Simulation summary

Measurements on Cd (P63/mmc) find a work function of 3.94 eV (photoelectric). r2SCAN+rVV10 gives a (10-10)-oriented surface of hcp Cd an E_vac − EF of 4.11 eV.